First-principles data

| Formula | Case | Theory | Remark | Result |
|---|---|---|---|---|
| amorphous SiO2 with 4.1 OH per nm² | reaction O-H* + Ru(EtCp)2 → O-Ru(EtCp)* + EtCpH (Ru(EtCp)2 = bis(ethylcyclopentadienyl)ruthenium) at a full inhibitor layer of (tert-butyl)(dimethylamino)dimethylsilane (bound by SiMe2(tBu)(NMe2) + H* → SiC6H15* + C2H7N; 2.1 per nm²), less one molecule per cell,, 1.45 nm² cell, gas at 10 Pa | transition-state theory on rev-vdW-DF2//r2SCAN+rVV10 | not checked against measurements; a higher saddle may lie on the way; an unconfirmed saddle; one patch of a glass that a learned potential made; the slab has a lower form; with estimated vibrations | Arrhenius activation energy of the surface reaction starting from the adsorbed state at 250 °C 2.40 eV; log10 of the first-order rate constant for reaction of the adsorbed species, in s⁻¹, at 250 °C -12.0; lg(k<sub>rev</sub>/s⁻¹), T = 250 °C 8.8; log10 of the reactive sticking coefficient at 250 °C -23.7 |
| clean copper (111) surface | reaction [C4H7O2]* + HfCl4 → Cl* + [C4H7O2]HfCl3* at a full inhibitor layer of butanoic acid (bound by nPrCOOH → C4H7O2* + ½ H2; 6.1 per nm²), A = 1.48 nm², P = 10 Pa | transition-state theory on r2SCAN+rVV10 | not checked against measurements; from a constrained structure, not a true saddle; the top may be a constrained point on the way into the layer; with estimated vibrations | Arrhenius activation energy of the surface reaction starting from the adsorbed state at 250 °C 1.39 eV; log10(A / s⁻¹) for the reaction from the adsorbed state at 250 °C 12.7; log10 of the first-order rate constant for reaction of the adsorbed species, in s⁻¹, at 250 °C -0.7; lg(k<sub>rev</sub>/s⁻¹), T = 250 °C 2.4; base-10 logarithm of the per-site forward rate in s⁻¹ at 250 °C, assuming no reverse reaction -10.7 |
| amorphous HfO2 with 6.7 F per nm² | reaction [C4H9S]* + MoCl5 → Cl* + [C4H9S]MoCl4 at a full inhibitor layer of butanethiol (bound by BuSH + F* → C4H9S* + HF; 4.2 per nm²), 1.19 nm² cell, gas at 10 Pa | transition-state theory on HSE06-D3(BJ)//r2SCAN+rVV10 | not checked against measurements; from a constrained structure, not a true saddle; one patch of a glass that a learned potential made; the slab has a lower form; the top may be a constrained point on the way into the layer; with estimated vibrations | Arrhenius activation energy of the surface reaction starting from the adsorbed state at 400 °C 0.65 eV |
| hydroxylated wurtzite ZnO(0001) (5.6 bridging OH/nm²) | reaction O-H* + Hf(NMe2)4 → O-Hf(NMe2)3* + HNMe2 (Hf(NMe2)4 = tetrakis(dimethylamido)hafnium) at a full inhibitor layer of (dimethylamino)trimethylsilane (bound by SiMe3(NMe2) + H* → SiC3H9* + C2H7N; 2.8 per nm²), less one molecule per cell,, A = 1.44 nm², P = 10 Pa | transition-state theory on HSE06-D3(BJ)//r2SCAN+rVV10 | not checked against measurements; other bonds change too; the polar slab has an unscreened field; with estimated vibrations | Arrhenius activation energy of the surface reaction starting from the adsorbed state at 250 °C 0.63 eV; log10 of the first-order rate constant for reaction of the adsorbed species, in s⁻¹, at 250 °C 7.0; lg(k<sub>rev</sub>/s⁻¹), T = 250 °C 9.8; log10 of the reactive sticking coefficient at 250 °C -0.3 |
| TiN (100), bare | reaction [C6H5N]H* + AlHMe2 → [C6H5N]AlHMe* + CH4 (AlHMe2 = hydridodimethylaluminium) at a full inhibitor layer of aniline (bound by aniline → C6H6N* + ½ H2; 4.5 per nm²), A = 1.78 nm², P = 10 Pa | transition-state theory on r2SCAN+rVV10 | not checked against measurements; from a constrained structure, not a true saddle; the top may be a constrained point on the way into the layer; with estimated vibrations | Arrhenius activation energy of the surface reaction starting from the adsorbed state at 250 °C 1.07 eV; log10(A / s⁻¹) for the reaction from the adsorbed state at 250 °C 13.5; log10 of the first-order rate constant for reaction of the adsorbed species, in s⁻¹, at 250 °C 3.1; lg(k<sub>rev</sub>/s⁻¹), T = 250 °C -3.5; log10 of the reactive sticking coefficient at 250 °C -10.9 |
| Al<sub>2</sub>O<sub>3</sub> (amorphous, bare surface) | reaction [C6H6N]* + Ru(tmm)(CO)3 → [C6H6N]Ru(tmm)(CO)2* + CO (Ru(tmm)(CO)3 = tricarbonyl(trimethylenemethane)ruthenium) at a full inhibitor layer of aniline (bound by aniline → C6H6N* + H*; 2.7 per nm²), A = 1.11 nm², P = 10 Pa | transition-state theory on HSE06-D3(BJ)//r2SCAN+rVV10 | not checked against measurements; an unconfirmed saddle; one patch of a glass that a learned potential made; with estimated vibrations | Arrhenius activation energy of the surface reaction starting from the adsorbed state at 250 °C 2.25 eV; log10 of the first-order rate constant for reaction of the adsorbed species, in s⁻¹, at 250 °C -7.5; lg(k<sub>rev</sub>/s⁻¹), T = 250 °C 6.1; log10 of the reactive sticking coefficient at 250 °C -15.8 |
| wurtzite CoO(0001) with 5.7 bridging OH per nm² (a model of cobalt's native oxide) | reaction Mo(cht)(CO)3 → C10H7MoO3* + H* (by C-H scission, and then H2O leaves to the gas, taking the surface's OH with it; Mo(cht)(CO)3 = tricarbonyl(cycloheptatriene)molybdenum), 1.40 nm² cell, gas at 10 Pa | transition-state theory on HSE06-D3(BJ)//r2SCAN+rVV10 | r2SCAN+rVV10 missed its lab check on sticking probabilities; a lower path may exist; includes a rearrangement of the surface; the adsorbed molecule has a nearly broken bond | Arrhenius activation energy of the surface reaction starting from the adsorbed state at 250 °C 1.45 eV; log10 of the first-order rate constant for reaction of the adsorbed species, in s⁻¹, at 250 °C -1.6 |
| (0001)-oriented Ru with a (2×2) superstructure of hcp-bound O (one O per four surface Ru atoms) | reaction Ru(EtCp)2 → C14H17Ru* + H* (by C-H scission, on the surface's metal atoms; Ru(EtCp)2 = bis(ethylcyclopentadienyl)ruthenium) at a full inhibitor layer of (dimethylamino)trimethylsilane (bound by SiMe3(NMe2) → SiC3H9* + C2H6N*; 1.1 per nm²), A = 1.76 nm², P = 10 Pa | transition-state theory on r2SCAN+rVV10 | not checked against measurements; the inhibitors move aside, over an unknown barrier; with estimated vibrations | Arrhenius activation energy of the surface reaction starting from the adsorbed state at 250 °C 0.88 eV; log10(A / s⁻¹) for the reaction from the adsorbed state at 250 °C 14.1; log10 of the first-order rate constant for reaction of the adsorbed species, in s⁻¹, at 250 °C 5.6; lg(k<sub>rev</sub>/s⁻¹), T = 250 °C 5.0; log10 of the reactive sticking coefficient at 250 °C -4.1 |
| clean tungsten (110) surface | reaction HfCl4 → HfCl3* + Cl* at a full inhibitor layer of (dimethylamino)dimethyl(3,3,3-trifluoropropyl)silane (bound by SiMe2(C2H4CF3)(NMe2) → SiC6H13NF3* + CH3*; 1.3 per nm²), A = 1.48 nm², P = 10 Pa | transition-state theory on r2SCAN+rVV10 | not checked against measurements; the inhibitors move aside, over an unknown barrier; with estimated vibrations | Arrhenius activation energy of the surface reaction starting from the adsorbed state at 250 °C 0.12 eV; log10(A / s⁻¹) for the reaction from the adsorbed state at 250 °C 13.1; log10 of the first-order rate constant for reaction of the adsorbed species, in s⁻¹, at 250 °C 12.0; lg(k<sub>rev</sub>/s⁻¹), T = 250 °C 11.5; base-10 logarithm of the per-site forward rate in s⁻¹ at 250 °C, assuming no reverse reaction 4.1 |
| clean molybdenum (110) surface | reaction [C6H12BO2]* + MoO2Cl2 → Cl* + [C6H12BO2]MoO2Cl* at a full inhibitor layer of pinacolborane (bound by HBpin → BC6H12O2* + ½ H2; 2.6 per nm²), A = 1.54 nm², P = 10 Pa | transition-state theory on optB88-vdW//r2SCAN+rVV10 | not checked against measurements; from a constrained structure, not a true saddle; its electronic state is in doubt; the adsorbed precursor is ionized, so this holds only at about one per cell; the top may be a constrained point on the way into the layer; with estimated vibrations | Arrhenius activation energy of the surface reaction starting from the adsorbed state at 400 °C 1.42 eV; log10 of the first-order rate constant for reaction of the adsorbed species, in s⁻¹, at 400 °C 1.6 |
| amorphous Si<sub>3</sub>N<sub>4</sub> surface with 4.3 NH<sub>2</sub> nm⁻² and 4.3 NH nm⁻² | reaction C11H19O2* + H2O → Hthd + OH* at a full inhibitor layer of 2,2,6,6-tetramethyl-3,5-heptanedione (enol) (bound by Hthd + NH2* → C11H19O2* + NH3; 1.7 per nm²), A = 1.16 nm², P = 10 Pa | transition-state theory on ωB97M-V//r2SCAN+rVV10 | r2SCAN+rVV10 missed its lab check on layers' densities and losses; crowded by its periodic images; its edge-sharing tetrahedra may be unusually reactive; one patch of a glass that a learned potential made; the slab has a lower form | Arrhenius activation energy of the surface reaction starting from the adsorbed state at 250 °C 1.01 eV; log10 of the first-order rate constant for reaction of the adsorbed species, in s⁻¹, at 250 °C 1.1 |
| adsorbate-free (010) face of NiSi (Miller indices referred to the Pnma cell with b shortest) | reaction MoO2Cl2 → MoOCl2* + O* at a full inhibitor layer of aniline (bound by aniline → C6H6N* + H*; 2.7 per nm²), A = 1.13 nm², P = 10 Pa | transition-state theory on r2SCAN+rVV10 | not checked against measurements; the slab has a lower form; with estimated vibrations | Arrhenius activation energy of the surface reaction starting from the adsorbed state at 400 °C 1.32 eV; log10(A / s⁻¹) for the reaction from the adsorbed state at 400 °C 13.2; log10 of the first-order rate constant for reaction of the adsorbed species, in s⁻¹, at 400 °C 3.4; lg(k<sub>rev</sub>/s⁻¹), T = 400 °C 10.9; base-10 logarithm of the per-site forward rate in s⁻¹ at 400 °C, assuming no reverse reaction 3.3 |